DFT results

RPBE predicts that S diffusion along the coincidence interface of Cu(111) with Ta-terminated WC-type TaN(0001) (matched at 4:3 surface cells, rotated by 30°, TaN strained by -0.6% and -0.6%) (remark: the same calculation in r2SCAN missed its lab check; an idealized interface) has an energy difference between substitutional S and the most stable state of S there of 0.00 eV and a relative energy of the substitutional S–vacancy pair on Cu sites, referenced to the most stable S state there of 0.03 eV. rev-vdW-DF2 gives the band of the antisymmetric C-H stretch of CH3 bonded to O (6 modes per cell) at the reacting site after the step O-H* + Si(nPr)(OMe)3 → O-Si(OMe)3* + C3H8 on amorphous SiO2 surface with 4.1 OH groups per nm² (1.5 nm² cell) (remark: one small patch, and a learned potential made the glass; the product may have lower forms) a d_avg of the bonds involved in the stretching mode of 1.101 angstrom. r²SCAN+rVV10 gives the band of the antisymmetric C-H stretch of CH3 bonded to three Rh (2 modes per cell) at the reacting site after the step InMe3 → InMe2* + Me* on bare Rh(111) (1.0 nm² cell) (remark: such values missed their lab check in r2SCAN+rVV10; the product may have lower forms) a harmonic freq. (intensity-weighted avg.) of 2827 cm⁻¹, an anharmonic frequency (Morse estimate) of 2679 cm⁻¹ and an ω_harm (D in place of H) of 2087 cm⁻¹. DD-r²SCAN gives a defect pair of N on the O site and Zn on the Al site in α-Al2O3 (R-3c) (in its lowest form at each charge) (remark: the supercell may bias an open shell's anisotropy; not checked against measurements) a P_min (q = 0), lowest principal value of the elastic dipole tensor P_ij (P > 0 for expansion) of 9.5 eV, a second-largest principal component of the elastic dipole tensor for charge state 0 (positive if the defect expands the lattice) of 11.7 eV and a maximum eigenvalue of the elastic dipole tensor P_ij for q = 0 (positive = expansive) of 19.4 eV. r²SCAN on HSE06 geometries gives a defect pair of Al on the Si site and Al on the Si site in beta-N4Si3 (P63/m) (charge -1, spin 1/2, about Cs symmetry, nucleus: Si with 4 N at 1.72 to 1.73 Å, 1.73 Å from the atom with the most spin) an atomic spin population (Voronoi partitioning) of 0.003 electrons. RPBE on r²SCAN geometries gives Sb on Ni's site in NiSi2 (Fm-3m) (remark: not checked against measurements) a defect formation energy of dissolved Sb, chemical potentials fixed by bulk Sb and bulk Ni of 5.07 eV. r²SCAN+rVV10//rev-vdW-DF2 predicts that the reaction Mo(PhEt)2* → Mo(PhEt)* + PhEt* on Mo(110) precovered with 0.6 PhEt per nm² (1.75 nm² cell, PhEt: ethylbenzene) (remark: the same calculation in rev-vdW-DF2 missed its lab check on clean surfaces' barriers; the path may rise further; any barrier to entering the layer is left out; only an estimate, as no saddle converged) has a transition-state energy relative to the gas-phase reactant of -1.42 eV. DFT-HSE06 gives Ni on Cd's site in zinc-blende CdTe (F-43m) (net spin 2 μB at charge 0 and 1 μB at charge -1) a configuration coordinate displacement ΔQ for the 0/-1 transition of 3.55 amu^½ Å and a largest atom displacement on changing charge state, 0/-1 of 0.11 angstrom. r²SCAN+rVV10 predicts that ZnEt2 adsorbed on hydroxylated rutile SnO2(110), with 4.7 terminal OH and 4.7 bridging OH per nm² (coverage 0.78 per nm², reacted: split into ZnC2H5 (on O) and C2H5 (on O), 1 Zn-C bond opened) (remark: not checked against measurements; electrons probably enter the slab's conduction band, so it's sensitive to the cell and method; depends on the slab's thickness; other products may be lower) has an energy of reactive adsorption from the gas phase, negative for exothermic adsorption of -1.04 eV. DFT-HSE06 gives Zr on the Hf site in o-HfO2 (Pca21) (charge -1, spin 1/2, about C1 symmetry, nucleus: O with 3 Hf at 2.12 to 2.24 Å and 1 Zr at 2.22 Å, 2.22 Å from the atom with the most spin) (remark: the electron may be partly the host's own) a principal component of A(¹⁷O) with the smallest absolute value of -0.41 MHz, an intermediate-magnitude principal value of the ¹⁷O hyperfine tensor of 0.57 MHz, a ¹⁷O principal hyperfine coupling constant (largest in magnitude) of -16.3 MHz and an A_iso^core(¹⁷O) of 3.10 MHz. PBEsol on HSE06 geometries gives a defect pair of Y on the Zr site and Y on the Zr site in ordered Hf0.5Zr0.5O2 (Pc) (polar orthorhombic phase, Hf and Zr in alternate (001) planes, charge -1, spin 1/2, about C1 symmetry) (remark: this charge is never the stable one) a net spin magnetization summed over all Hf sites of -0.02 electrons, a net spin magnetization summed over all O sites of 1.03 electrons, a net spin magnetization summed over all Y sites of 0.00 electrons and a net spin magnetization summed over all Zr sites of -0.01 electrons. DFT-PBEsol predicts that randomly distributed C interstitials in SiTi (Pnma) (6.2 per 100 lattice sites) (remark: the interstitials may not be on their most stable site) has a minimum interatomic distance r_min for C-C pairs of 2.79 angstrom, a shortest C–Si distance of 1.94 angstrom, a shortest C–Ti distance of 1.99 angstrom, a minimum interatomic distance r_min for Si-Si pairs of 2.31 angstrom, a shortest Si–Ti distance of 2.43 angstrom and a minimum interatomic distance r_min for Ti-Ti pairs of 2.94 angstrom. HISS gives Ga on As's site near the interface of Al2O3 on As-terminated GaAs(001) (9.4 Å into the GaAs from interface 2, the lower As-terminated (001) face of GaAs against Al2O3, at a site bonded to 4 Ga) (remark: one site in one model; not converged with the cell's size; the same calculation in HSE06 missed its lab check) a defect transition level (+1/0) above E_V of GaAs of 0.10 eV, a defect transition level (0/-1) above E_V of GaAs of 0.57 eV and a defect transition level (-1/-2) above E_V of GaAs of 0.89 eV. harmonic transition-state theory on r²SCAN+rVV10//rev-vdW-DF2 predicts that HCOOH* dissociating to HCOO* + H* on Ru(0001) at 1.3 chd/nm² (1.59 nm² cell, chd: 1,3-cyclohexadiene) (remark: the same calculation in rev-vdW-DF2 missed its lab check on clean surfaces' barriers; the search may have missed a lower arrangement of the layer) has a log10 of the rate constant of the forward reaction in s⁻¹ at 200 °C of 12.8, a log10 of the rate constant of the forward reaction in s⁻¹ at 300 °C of 12.9, a log10 of the rate constant of the forward reaction in s⁻¹ at 400 °C of 12.9 and a log10 of the site-normalized backward rate constant in s⁻¹ at unit coverages, 300 °C of 0.7. DFT-r2SCAN predicts that an extra Ag atom in amorphous LaAlO3 (charge +1, mean over cells' lowest sites) (remark: this method missed its lab check; a learned potential made the glass) has a minimum interatomic distance to Ag of 2.24 angstrom. r²SCAN ΔSCF gives a Ga atom (with a share of the trapped electrons; neighbours O at 1.82, 1.87 and 1.99 Å; nearest metal Zn at 2.62 Å; 1.5 Å from the defect) at an O vacancy with one H 2.2 Å away (charge -1; as H on metal; the missing O was bonded to 1 Ga and 3 Zn; the metals nearest to the vacant site are Ga at 1.5 Å, Zn at 1.7 Å, Zn at 1.8 Å, Zn at 2.0 Å and Ga at 3.3 Å) in amorphous Ga-Zn-O with Ga:Zn = 1:1 (remark: not checked against measurements; a learned potential made the glass; metals trap two of the electrons; without the cell's charged background, about 0.2 eV higher per unit of positive charge) a Ga 2p core-level binding energy shift relative to the Ga average in the defect-free film of -0.54 eV. ωB97M-V//ωB97X-D3(BJ) predicts that the reactant complex of the gas-phase addition W((CH3)3CN)2(N(CH3)2)2 + SiH2Cl2 → W(SiH2ClNC(CH3)3)((CH3)3CN)(N(CH3)2)2Cl (singlet) (remark: not checked against measurements) has an enthalpy at 298 K with respect to the infinitely separated reactants of -24.4 kJ mol⁻¹. DFT-HSE06 predicts that oxygen interstitial close to the amorphous Al2O3/amorphous SiO2 interface (3.4 Å into the amorphous Al2O3 from interface 1, bonded to 1 O + 1 Si at charge +1, bonded to 2 Si at charge -2) (remark: one site in one model; includes a wider rearrangement of the stack; the defect moves or rebonds away from this site; not converged with the cell's size; an unsure charge correction; its depth differs with its charge; this method missed its lab check) has an effective U for charge state -1 of -2.70 eV. HSE06+D3(BJ) predicts that an O monovacancy near the interface of SnO(001) capped with amorphous Al2O3 (1.5 Å into the amorphous Al2O3 from interface 2, at a site bonded to 3 Al, Fermi level at the VBM of SnO, against O2 molecules) (remark: one site in one model; a lower structure may be missing; not checked against measurements) has a formation energy (q = +2) of 7.25 eV. r²SCAN+rVV10 predicts that one Ne atom in MgAl2O4 in non-crystalline form (remark: not checked against measurements; a learned potential made the glass) has a solution energy at the most stable site (relative to the free gas, negative if bound, median of 5 cells) of 0.27 eV and a median solution energy over 5 cells with zero-point correction (most favourable site in each, relative to the free gas, negative if bound) of 0.30 eV. DFT-r2SCAN predicts that vacancy-mediated Ca diffusion in AlOs (Pm-3m) (on Os's site, paired with a vacancy of Os) (remark: not checked against measurements) has a solute–vacancy binding energy (positive = attractive) of 0.47 eV. DFT-HSE06 gives Rh on the Zr site in monoclinic O2Zr (P21/c) (charge +1, spin 1, about C1 symmetry, nucleus: Zr with 7 O at 2.03 to 2.32 Å, 3.45 Å from the atom with the most spin) (remark: hardly checked against measurements for such a metal; the isotropic part lacks core polarization) an anisotropic component (A∥ − A_iso)/2 of the ⁹¹Zr hyperfine tensor of -0.72 MHz. harmonic transition-state theory on RPBE//rev-vdW-DF2 predicts that the dissociation of adsorbed Co(CO)3(NO) into adsorbed Co(CO)2(NO) and CO on the Co/Si-terminated CoSi(100) surface bearing 4.3 I atoms per nm² (1.17 nm² cell) (remark: the barrier may be far too high, as the top wasn't joined to the reactant; any barrier to entering the layer is left out; no saddle, as the path falls straight to the products; may be too fast, as any rise to the separated fragments isn't counted) has a log10 of the reactive sticking coefficient at 300 °C, neglecting site blocking by the layer of -20.5. DFT-r2SCAN predicts that vacancy-mediated Ge diffusion in AlRu (Pm-3m) (starting from Ge on Ru's site and a vacancy of Ru, whose lowest pair has Ge moved to Al's site) (remark: this method missed its lab check; an upper bound) has an activation energy for diffusion with a frozen-in vacancy concentration of 1.66 eV. HSE06 ΔSCF on r²SCAN+rVV10 geometries predicts that a C atom (in C5H2F6O2; bonded to O and 2 C) of reacted hexafluoroacetylacetone (enol) (inserted into a surface Ge-Si bond) on Si0.5Ge0.5(100) with Si–OH and Ge–H on every dimer, alternating sides along the dimer row (coverage 0.82 per nm²) (remark: its lab check passed, but had no case like this; one random arrangement of the alloy; other products may be lower; less sure, as electrons probably drifted into a level that the hole pulls down) has a C 1s binding energy (referenced to the vacuum level of the adsorbate-free surface, calibrated to one measured line) of 291.19 eV. HSE06 on r²SCAN geometries gives a Zn atom (bonded to 4 O; 3.25 Å from the defect) at interstitial H (charge +1; as a hydroxyl; nearest metals Ga at 2.5 Å, Zn at 2.6 Å, Ga at 3.2 Å, Zn at 3.3 Å and Ga at 3.3 Å) in amorphous Ga-Zn-O with Ga:Zn = 2:1 (remark: such values missed their lab check; a learned potential made the glass; includes a lasting rearrangement of the glass; the sign means little, as η is near 1) a ⁶⁷Zn NMR quadrupolar coupling parameter C_Q of 13.1 MHz. DD-PBE0 on HSE06 geometries gives a defect pair of substitutional Au and substitutional Bi in c-Si (charge +1, spin 3/2, about C3v symmetry) (remark: the ground state is unsure) a net spin magnetization summed over all Au sites of 0.42 electrons, a net spin magnetization summed over all Bi sites of 0.19 electrons and a net spin magnetization summed over all Si sites of 2.38 electrons. transition-state theory with Eckart tunneling on r²SCAN-D4//ωB97X-D3(BJ) gives the gas-phase abstraction Ti(N(CH3)2)2Cl2 + NH2 → Ti(CH3NCH2)(N(CH3)2)Cl2 + NH3 (remark: not checked against measurements) a base-10 logarithm of the limiting high-pressure rate constant k_∞ in cm³ molecule⁻¹ s⁻¹ at 100 °C of -12.9, a base-10 logarithm of the limiting high-pressure rate constant k_∞ in cm³ molecule⁻¹ s⁻¹ at 200 °C of -13.2, a base-10 logarithm of the limiting high-pressure rate constant k_∞ in cm³ molecule⁻¹ s⁻¹ at 300 °C of -13.3 and a base-10 logarithm of the limiting high-pressure rate constant k_∞ in cm³ molecule⁻¹ s⁻¹ at 400 °C of -13.4. r²SCAN+rVV10 + harmonic transition-state theory on rescaled r²SCAN geometries and vibrations predicts that interstitial I diffusion in Si2Ti (Fddd) (at rest I takes a site of Si and pushes that atom out, with a the shortest axis and c the longest, in the fastest direction, along [001], under 1 bar of I2, as if the solution stayed dilute and no compound formed) (remark: not checked against measurements; the small cell strains the interstitial, raising its energy; the small cell strains the saddle, raising its energy; one saddle of the network is mostly a move of host atoms, with an assumed prefactor; one hop wasn't confirmed by a DFT saddle, so a barrier may be higher) has a log₁₀ of the permeability Φ (atoms m⁻¹ s⁻¹) at 100 °C of -86.2, a log₁₀ of the permeability Φ (atoms m⁻¹ s⁻¹) at 400 °C of -40.1 and a log₁₀ of the permeability Φ (atoms m⁻¹ s⁻¹) at 800 °C of -18.6. DFT-r2SCAN gives decohesion at a (111) layer of manganese atoms substituting for copper in Cu (Fm-3m) (18.09 Mn per nm² or 1 per primitive cell of the plane, neutral cell, cut between atomic planes 2.06 Å apart) (remark: not checked against measurements) a change in work of separation per Mn solute atom vs. the undoped crystal, without surface relaxation of 0.09 eV, an ideal cleavage strength (rigid separation) of 23.8 GPa and a relative shift of the maximum traction from the pure-crystal value of 7.1 %. r²SCAN+rVV10 gives the etch reaction CdF2(s) + NH3(g) → CdF2(NH3)(g) of bulk CdF2 (Fm-3m) a ΔE_rxn per atom removed (overall reaction) of 2.47 eV. r²SCAN+rVV10 with HSE06 band edges gives Ar in an interstitial position in monoclinic As2Se3 (P21/c) (remark: the carriers may be the host's own; a lower state may be missing) a (0/2−) level relative to the valence band maximum of 1.59 eV and a (0/2−) level's depth below the conduction band minimum of 0.40 eV.